| Formula | Symmetry | Functional | Theoretical density [g/cm3] | Energy above the lowest-energy combination of other phases [meV per atom] | Atomisation energy per atom [eV per atom] |
|---|---|---|---|---|---|
| Cs3PdF5 | P4/mbm | r2SCAN+rVV10 | 5.01 | -13 | 3.78 |